Calculated properties

optB86b-vdW gives Ta substituting for Sc in ScNi2Al2 in P4/nmm (1 in 8) a DOS within ~0.4 eV of E$_{F}$ of 0.691 states/eV per atom. BEEF-vdW gives La8Bi4SbTe3 in R-3m a DOS within ~0.4 eV of E$_{F}$ of 0.577 states/eV per atom. PBEsol predicts that W substituting for Nb in YNb2Pd9 in P4/mmm (1 in 8) has a DOS within ~0.4 eV of E$_{F}$ of 0.888 states/eV per atom. SCAN+rVV10 gives SrPdSb in P6$_{3}$/mmc a DOS within ~0.4 eV of E$_{F}$ of 0.659 states/eV per atom. PBEsol gives Y$_{2}$AuAg$_{3}$ in P4mm a DOS within ~0.4 eV of E$_{F}$ of 0.364 states/eV per atom. PBEsol gives Co$_{5}$PdNi$_{6}$ in Cmmm a DOS within ~0.4 eV of E$_{F}$ of 1.150 states/eV per atom, a spin polarization around the Fermi energy of -68.17 %, a Hill-averaged shear modulus G$_{H}$ of 111.4 GPa, a VRH-averaged elastic modulus E of 287.7 GPa, a maximum spin magnetic moment on a single atom of 1.813 Bohr magnetons and a polycrystalline Poisson's ratio ν (Hill average) of 0.291. PBEsol gives FePt$_{2}$Ni in C2/m a DOS within ~0.4 eV of E$_{F}$ of 0.962 states/eV per atom, a spin polarization around the Fermi energy of -50.59 %, a Hill-averaged shear modulus G$_{H}$ of 105.6 GPa, a VRH-averaged elastic modulus E of 276.6 GPa, a maximum spin magnetic moment on a single atom of 3.177 Bohr magnetons and a polycrystalline Poisson's ratio ν (Hill average) of 0.309. rev-vdW-DF2 predicts that Mg$_{2}$Pd$_{3}$Sn in C2/m has a DOS within ~0.4 eV of E$_{F}$ of 0.369 states/eV per atom. HISS gives Mn at the Ta position (MnTa) (site 3 of 3) in HfTa$_{5}$C$_{6}$ in C2/m (1 in every 15 substituted) a DOS within ~0.4 eV of E$_{F}$ of 0.201 states/eV per atom, a spin polarization around the Fermi energy of 0.73 %, a total spin magnetic moment of the cell of 4.312 Bohr magnetons and a maximum spin magnetic moment on a single atom of 4.162 Bohr magnetons. LDA gives Cd at the Mg position (CdMg) (next to 4 Pt and 4 Rh) in Mg$_{3}$RhPt$_{2}$ in P$\bar{3}$m1 (1 in every 24 substituted) a DOS within ~0.4 eV of E$_{F}$ of 0.249 states/eV per atom. BLYP predicts that V$_{3}$Al in Pm$\bar{3}$n has a DOS within ~0.4 eV of E$_{F}$ of 1.524 states/eV per atom. HSE06 gives Mo substituting for Sr in infinite-layer SrCuO2 in P4/mmm (1 in 8) a DOS within ~0.4 eV of E$_{F}$ of 0.114 states/eV per atom and a spin polarization around the Fermi energy of 0.66 %. r2SCAN+rVV10 predicts that a neutral Ir monovacancy (VIr) (next to 7 Hf and 4 Ir) in Hf$_{6}$Ir$_{5}$Rh in P$\bar{1}$ (24-atom host supercell) has a DOS within ~0.4 eV of E$_{F}$ of 0.460 states/eV per atom. HSE12 predicts that Mo at the Ti position (MoTi) (8-fold site) in Ti$_{5}$CuSb$_{3}$ in P6$_{3}$/mcm (1 in every 20 substituted) has a DOS within ~0.4 eV of E$_{F}$ of 0.394 states/eV per atom. LDA predicts that a neutral Ti-on-Mo antisite (TiMo) in Ti$_{2}$MoSi$_{2}$ in P4/mbm (40-atom host supercell) has a DOS within ~0.4 eV of E$_{F}$ of 0.513 states/eV per atom. HSE06 predicts that Heusler ScCu2Ga in Fm-3m has a DOS within ~0.4 eV of E$_{F}$ of 0.257 states/eV per atom.